Relaxed structures from a DFT study of Al(CH3CH(CH2)CH3)Cl adsorbed on Al-terminated D023-ZrAl3(110)

They can include metastable forms and reference structures, such as a clean host or a free molecule. Learned potentials proposed many of the starting structures, and made any amorphous part.

A slab (Al67C4ClH9Zr18), relaxed in rev-vdW-DF2 with the first 48 atoms held:
99
Lattice="12.1265 0 0 -0.2084 12.1247 0 0 0 27.5" pbc="T T F"
Al 6.063 0 6
Al 0.993 1.01 6
Al 8.05 2.021 6
Al 2.979 3.031 6
Al 10.036 4.042 6
Al 4.966 5.052 6
Al -0.104 6.062 6
Al 6.952 7.073 6
Al 1.882 8.083 6
Al 8.938 9.094 6
Al 3.869 10.104 6
Al 10.925 11.114 6
Al 3.529 0.505 7.417
Zr 10.662 1.439 7.417
Zr 5.437 2.602 7.417
Al 0.444 3.537 7.417
Al 7.502 4.546 7.417
Zr 2.508 5.481 7.417
Zr 9.41 6.644 7.417
Al 4.416 7.579 7.417
Al 11.474 8.588 7.417
Zr 6.481 9.523 7.417
Zr 1.256 10.685 7.417
Al 8.389 11.62 7.417
Al 6.063 0 8.834
Al 0.993 1.01 8.834
Al 8.05 2.021 8.834
Al 2.979 3.031 8.834
Al 10.036 4.042 8.834
Al 4.966 5.052 8.834
Al -0.104 6.062 8.834
Al 6.952 7.073 8.834
Al 1.882 8.083 8.834
Al 8.938 9.094 8.834
Al 3.869 10.104 8.834
Al 10.925 11.114 8.834
Zr 3.451 0.581 10.25
Al 10.584 1.516 10.25
Al 5.515 2.525 10.25
Zr 0.522 3.46 10.25
Zr 7.423 4.623 10.25
Al 2.43 5.558 10.25
Al 9.488 6.567 10.25
Zr 4.495 7.502 10.25
Zr 11.396 8.665 10.25
Al 6.403 9.599 10.25
Al 1.334 10.608 10.25
Zr 8.467 11.543 10.25
Al 8.05 2.019 11.582
Al 10.039 4.044 11.58
Al 12.021 6.051 11.61
Al 1.875 8.084 11.573
Al 3.868 10.107 11.585
Al 5.853 12.123 11.586
Al 1.005 1.025 11.724
Al 2.962 3.02 11.722
Al 4.975 5.066 11.715
Al 6.943 7.065 11.707
Al 8.964 9.111 11.745
Al 10.912 11.101 11.721
Zr 2.502 5.499 13.048
Zr 10.651 1.44 13.06
Zr 5.439 2.591 13.05
Zr 9.425 6.609 13.066
Zr 6.481 9.523 13.059
Zr 1.265 10.684 13.05
Al 11.447 8.621 13.339
Al 3.46 0.574 13.423
Al 0.484 3.512 13.427
Al 7.409 4.603 13.369
Al 4.464 7.531 13.37
Al 8.458 11.553 13.408
Al 8.037 2.007 14.234
Al 10.001 3.994 14.215
Al 1.921 8.103 14.218
Al 3.874 10.115 14.239
Al 5.854 12.122 14.241
Al -0.028 6.103 14.368
Al 2.96 3.035 14.548
Al 4.959 5.068 14.536
Al 6.898 7.099 14.513
Al 0.996 1.027 14.55
Al 8.944 9.085 14.592
Al 10.915 11.073 14.557
Al 9.533 6.388 15.86
H 7.486 4.299 16.504
Cl 11.732 6.364 16.721
H 9.818 3.638 17.228
H 7.556 6.732 17.433
C 7.852 4.578 17.515
C 8.402 6.018 17.456
H 8.578 2.547 17.885
C 8.948 3.584 17.907
H 5.845 5.146 18.161
H 8.962 6.247 18.382
H 6.253 3.443 18.486
C 6.657 4.468 18.466
H 9.315 3.795 18.925
H 6.952 4.738 19.493

A slab (Al67C4ClH9Zr18), relaxed in rev-vdW-DF2 with the first 48 atoms held:
99
Lattice="12.1265 0 0 -0.2084 12.1247 0 0 0 27.5" pbc="T T F"
Al 6.063 0 6
Al 0.993 1.01 6
Al 8.05 2.021 6
Al 2.979 3.031 6
Al 10.036 4.042 6
Al 4.966 5.052 6
Al -0.104 6.062 6
Al 6.952 7.073 6
Al 1.882 8.083 6
Al 8.938 9.094 6
Al 3.869 10.104 6
Al 10.925 11.114 6
Al 3.529 0.505 7.417
Zr 10.662 1.439 7.417
Zr 5.437 2.602 7.417
Al 0.444 3.537 7.417
Al 7.502 4.546 7.417
Zr 2.508 5.481 7.417
Zr 9.41 6.644 7.417
Al 4.416 7.579 7.417
Al 11.474 8.588 7.417
Zr 6.481 9.523 7.417
Zr 1.256 10.685 7.417
Al 8.389 11.62 7.417
Al 6.063 0 8.834
Al 0.993 1.01 8.834
Al 8.05 2.021 8.834
Al 2.979 3.031 8.834
Al 10.036 4.042 8.834
Al 4.966 5.052 8.834
Al -0.104 6.062 8.834
Al 6.952 7.073 8.834
Al 1.882 8.083 8.834
Al 8.938 9.094 8.834
Al 3.869 10.104 8.834
Al 10.925 11.114 8.834
Zr 3.451 0.581 10.25
Al 10.584 1.516 10.25
Al 5.515 2.525 10.25
Zr 0.522 3.46 10.25
Zr 7.423 4.623 10.25
Al 2.43 5.558 10.25
Al 9.488 6.567 10.25
Zr 4.495 7.502 10.25
Zr 11.396 8.665 10.25
Al 6.403 9.599 10.25
Al 1.334 10.608 10.25
Zr 8.467 11.543 10.25
Al 6.077 0.002 11.556
Al 8.045 2.015 11.589
Al 10.037 4.036 11.588
Al -0.102 6.064 11.586
Al 1.879 8.084 11.589
Al 3.864 10.114 11.587
Al 0.999 1.023 11.72
Al 2.957 3.011 11.739
Al 4.974 5.06 11.707
Al 6.953 7.071 11.693
Al 8.959 9.112 11.722
Al 10.91 11.101 11.728
Zr 9.429 6.637 13.045
Zr 6.47 9.534 13.043
Zr 10.646 1.448 13.059
Zr 5.446 2.583 13.069
Zr 2.51 5.483 13.064
Zr 1.257 10.674 13.053
Al 3.446 0.554 13.355
Al 0.48 3.485 13.373
Al 7.416 4.639 13.372
Al 4.49 7.508 13.444
Al 11.411 8.651 13.414
Al 8.441 11.568 13.417
Al 8.063 2.052 14.235
Al 10.03 4.049 14.243
Al -0.095 6.064 14.242
Al 1.884 8.078 14.242
Al 3.858 10.089 14.239
Al 5.838 12.076 14.189
Al 1.003 1.029 14.546
Al 6.981 7.099 14.483
Al 8.952 9.11 14.55
Al 2.91 3.05 14.553
Al 4.933 5.063 14.631
Al 10.909 11.105 14.556
Al 5.377 2.431 15.864
H 6.681 11.974 16.552
Cl 5.446 4.571 16.917
H 4.493 0.479 17.212
H 8.007 1.994 17.198
C 5.359 1.148 17.383
C 6.641 0.311 17.539
C 7.831 1.186 17.932
H 8.76 0.6 18.005
H 5.428 10.614 18.197
H 5.152 1.689 18.324
C 6.248 11.275 18.519
H 7.164 10.668 18.598
H 7.649 1.67 18.906
H 6.002 11.654 19.523

A slab (Al67C4ClH9Zr18), relaxed in rev-vdW-DF2 with the first 48 atoms held:
99
Lattice="12.1265 0 0 -0.2084 12.1247 0 0 0 27.5" pbc="T T F"
Al 6.063 0 6
Al 0.993 1.01 6
Al 8.05 2.021 6
Al 2.979 3.031 6
Al 10.036 4.042 6
Al 4.966 5.052 6
Al -0.104 6.062 6
Al 6.952 7.073 6
Al 1.882 8.083 6
Al 8.938 9.094 6
Al 3.869 10.104 6
Al 10.925 11.114 6
Al 3.529 0.505 7.417
Zr 10.662 1.439 7.417
Zr 5.437 2.602 7.417
Al 0.444 3.537 7.417
Al 7.502 4.546 7.417
Zr 2.508 5.481 7.417
Zr 9.41 6.644 7.417
Al 4.416 7.579 7.417
Al 11.474 8.588 7.417
Zr 6.481 9.523 7.417
Zr 1.256 10.685 7.417
Al 8.389 11.62 7.417
Al 6.063 0 8.834
Al 0.993 1.01 8.834
Al 8.05 2.021 8.834
Al 2.979 3.031 8.834
Al 10.036 4.042 8.834
Al 4.966 5.052 8.834
Al -0.104 6.062 8.834
Al 6.952 7.073 8.834
Al 1.882 8.083 8.834
Al 8.938 9.094 8.834
Al 3.869 10.104 8.834
Al 10.925 11.114 8.834
Zr 3.451 0.581 10.25
Al 10.584 1.516 10.25
Al 5.515 2.525 10.25
Zr 0.522 3.46 10.25
Zr 7.423 4.623 10.25
Al 2.43 5.558 10.25
Al 9.488 6.567 10.25
Zr 4.495 7.502 10.25
Zr 11.396 8.665 10.25
Al 6.403 9.599 10.25
Al 1.334 10.608 10.25
Zr 8.467 11.543 10.25
Al 8.051 2.034 11.557
Al 10.032 4.035 11.601
Al 12.017 6.063 11.587
Al 1.883 8.086 11.586
Al 3.869 10.101 11.59
Al 5.865 12.121 11.587
Al 1.002 1.019 11.707
Al 2.978 3.032 11.691
Al 4.984 5.072 11.721
Al 6.939 7.057 11.726
Al 8.95 9.098 11.717
Al 10.907 11.093 11.731
Zr 5.449 2.592 13.046
Zr 2.499 5.5 13.044
Zr 6.467 9.524 13.049
Zr 10.645 1.447 13.07
Zr 9.419 6.627 13.06
Zr 1.257 10.687 13.066
Al 3.457 0.577 13.443
Al 0.536 3.455 13.363
Al 7.447 4.598 13.428
Al 4.477 7.519 13.409
Al 11.42 8.625 13.384
Al 8.437 11.539 13.354
Al 7.998 2.001 14.186
Al -0.097 6.055 14.244
Al 1.883 8.092 14.244
Al 3.863 10.105 14.245
Al 5.839 12.112 14.239
Al 10.061 4.057 14.255
Al 3.002 3.061 14.48
Al 4.976 5.071 14.545
Al 8.951 9.103 14.535
Al 10.938 11.06 14.536
Al 1.007 0.978 14.628
Al 6.939 7.062 14.552
Al 10.517 1.47 15.863
H 8.105 11.716 16.598
Cl 0.531 1.491 16.915
H 8.438 2.137 17.176
C 9.235 1.395 17.381
C 8.599 0.004 17.59
H 10.312 11.067 17.625
H 6.578 0.752 17.95
C 9.389 11.157 18.223
H 9.721 1.73 18.316
H 8.959 10.148 18.321
C 7.319 0.091 18.427
H 6.649 11.224 18.557
H 9.68 11.504 19.229
H 7.539 0.499 19.427

A slab (Al67C4ClH9Zr18), relaxed in rev-vdW-DF2 with the first 48 atoms held:
99
Lattice="12.1265 0 0 -0.2084 12.1247 0 0 0 27.5" pbc="T T F"
Al 6.063 0 6
Al 0.993 1.01 6
Al 8.05 2.021 6
Al 2.979 3.031 6
Al 10.036 4.042 6
Al 4.966 5.052 6
Al -0.104 6.062 6
Al 6.952 7.073 6
Al 1.882 8.083 6
Al 8.938 9.094 6
Al 3.869 10.104 6
Al 10.925 11.114 6
Al 3.529 0.505 7.417
Zr 10.662 1.439 7.417
Zr 5.437 2.602 7.417
Al 0.444 3.537 7.417
Al 7.502 4.546 7.417
Zr 2.508 5.481 7.417
Zr 9.41 6.644 7.417
Al 4.416 7.579 7.417
Al 11.474 8.588 7.417
Zr 6.481 9.523 7.417
Zr 1.256 10.685 7.417
Al 8.389 11.62 7.417
Al 6.063 0 8.834
Al 0.993 1.01 8.834
Al 8.05 2.021 8.834
Al 2.979 3.031 8.834
Al 10.036 4.042 8.834
Al 4.966 5.052 8.834
Al -0.104 6.062 8.834
Al 6.952 7.073 8.834
Al 1.882 8.083 8.834
Al 8.938 9.094 8.834
Al 3.869 10.104 8.834
Al 10.925 11.114 8.834
Zr 3.451 0.581 10.25
Al 10.584 1.516 10.25
Al 5.515 2.525 10.25
Zr 0.522 3.46 10.25
Zr 7.423 4.623 10.25
Al 2.43 5.558 10.25
Al 9.488 6.567 10.25
Zr 4.495 7.502 10.25
Zr 11.396 8.665 10.25
Al 6.403 9.599 10.25
Al 1.334 10.608 10.25
Zr 8.467 11.543 10.25
Al 6.076 0.002 11.557
Al 8.044 2.015 11.589
Al 10.037 4.036 11.588
Al -0.102 6.064 11.586
Al 1.879 8.085 11.589
Al 3.864 10.114 11.587
Al 0.999 1.022 11.719
Al 2.957 3.011 11.738
Al 4.974 5.06 11.707
Al 6.953 7.071 11.693
Al 8.959 9.112 11.722
Al 10.91 11.101 11.728
Zr 9.428 6.637 13.045
Zr 6.47 9.534 13.044
Zr 10.646 1.448 13.059
Zr 5.445 2.583 13.069
Zr 2.509 5.484 13.064
Zr 1.257 10.674 13.052
Al 3.446 0.554 13.355
Al 0.479 3.485 13.373
Al 7.416 4.639 13.372
Al 4.49 7.508 13.444
Al 11.411 8.651 13.414
Al 8.441 11.568 13.418
Al 8.062 2.051 14.236
Al 10.029 4.049 14.243
Al -0.095 6.064 14.243
Al 1.883 8.079 14.243
Al 3.858 10.089 14.239
Al 5.838 12.076 14.19
Al 1.002 1.029 14.546
Al 6.981 7.098 14.483
Al 8.952 9.109 14.55
Al 2.908 3.05 14.552
Al 4.933 5.064 14.63
Al 10.909 11.105 14.556
Al 5.374 2.43 15.864
H 6.668 11.966 16.57
Cl 5.442 4.572 16.916
H 4.479 0.481 17.208
H 7.998 1.986 17.211
C 5.345 1.15 17.384
C 6.623 0.31 17.552
C 7.814 1.183 17.949
H 8.74 0.594 18.032
H 5.399 10.621 18.217
H 5.131 1.693 18.322
C 6.219 11.281 18.539
H 7.132 10.671 18.63
H 7.627 1.673 18.918
H 5.967 11.67 19.539

A slab (Al67C4ClH9Zr18), relaxed in rev-vdW-DF2 with the first 48 atoms held:
99
Lattice="12.1265 0 0 -0.2084 12.1247 0 0 0 27.5" pbc="T T F"
Al 6.063 0 6
Al 0.993 1.01 6
Al 8.05 2.021 6
Al 2.979 3.031 6
Al 10.036 4.042 6
Al 4.966 5.052 6
Al -0.104 6.062 6
Al 6.952 7.073 6
Al 1.882 8.083 6
Al 8.938 9.094 6
Al 3.869 10.104 6
Al 10.925 11.114 6
Al 3.529 0.505 7.417
Zr 10.662 1.439 7.417
Zr 5.437 2.602 7.417
Al 0.444 3.537 7.417
Al 7.502 4.546 7.417
Zr 2.508 5.481 7.417
Zr 9.41 6.644 7.417
Al 4.416 7.579 7.417
Al 11.474 8.588 7.417
Zr 6.481 9.523 7.417
Zr 1.256 10.685 7.417
Al 8.389 11.62 7.417
Al 6.063 0 8.834
Al 0.993 1.01 8.834
Al 8.05 2.021 8.834
Al 2.979 3.031 8.834
Al 10.036 4.042 8.834
Al 4.966 5.052 8.834
Al -0.104 6.062 8.834
Al 6.952 7.073 8.834
Al 1.882 8.083 8.834
Al 8.938 9.094 8.834
Al 3.869 10.104 8.834
Al 10.925 11.114 8.834
Zr 3.451 0.581 10.25
Al 10.584 1.516 10.25
Al 5.515 2.525 10.25
Zr 0.522 3.46 10.25
Zr 7.423 4.623 10.25
Al 2.43 5.558 10.25
Al 9.488 6.567 10.25
Zr 4.495 7.502 10.25
Zr 11.396 8.665 10.25
Al 6.403 9.599 10.25
Al 1.334 10.608 10.25
Zr 8.467 11.543 10.25
Al 6.077 0.002 11.557
Al 8.044 2.015 11.591
Al 10.036 4.036 11.588
Al -0.102 6.064 11.586
Al 1.879 8.084 11.589
Al 3.864 10.114 11.587
Al 0.999 1.022 11.72
Al 2.957 3.011 11.738
Al 4.974 5.06 11.707
Al 6.952 7.071 11.693
Al 8.959 9.112 11.722
Al 10.909 11.101 11.728
Zr 9.428 6.636 13.045
Zr 6.47 9.534 13.044
Zr 10.646 1.448 13.059
Zr 5.445 2.582 13.069
Zr 2.509 5.484 13.064
Zr 1.257 10.674 13.052
Al 3.446 0.554 13.356
Al 0.479 3.486 13.372
Al 7.416 4.638 13.372
Al 4.49 7.508 13.444
Al 11.41 8.651 13.414
Al 8.44 11.568 13.419
Al 8.061 2.051 14.238
Al 10.028 4.049 14.243
Al -0.095 6.064 14.243
Al 1.883 8.078 14.243
Al 3.858 10.089 14.239
Al 5.838 12.075 14.19
Al 1.002 1.029 14.546
Al 6.98 7.098 14.483
Al 8.952 9.109 14.549
Al 2.907 3.051 14.551
Al 4.933 5.063 14.631
Al 10.909 11.105 14.556
Al 5.367 2.427 15.864
H 6.618 11.94 16.572
Cl 5.444 4.567 16.917
H 4.433 0.491 17.196
H 7.977 1.936 17.238
C 5.31 1.144 17.38
C 6.572 0.281 17.555
C 7.773 1.131 17.968
H 8.688 0.526 18.055
H 5.316 10.6 18.192
H 5.099 1.687 18.32
C 6.139 11.249 18.531
H 7.044 10.628 18.631
H 7.585 1.616 18.94
H 5.876 11.634 19.529
